amorphous InGaZnO4 of low density (4.75 g/cm³), O atom (of a hydroxyl; neighbours Zn at 1.91 Å (which has 4 O), In at 2.26 Å (4 O); H at 0.977 Å; 0.98 Å from the defect) at interstitial H (charge -1; as a hydroxyl; nearest metals Zn at 2.3 Å, Ga at 2.3 Å, In at 2.6 Å, In at 2.8 Å and In at 2.8 Å) by LAK on r²SCAN geometries (remark: such values missed their lab check; a learned potential made the glass; it may ionize in a larger cell; metals trap two of the electrons, and in HSE06 such forms are almost never as stable as charge +1; includes a lasting rearrangement of the glass) -> nuclear quadrupole coupling constant C_Q of ¹⁷O -5.63 MHz, quadrupole asymmetry parameter η 0.72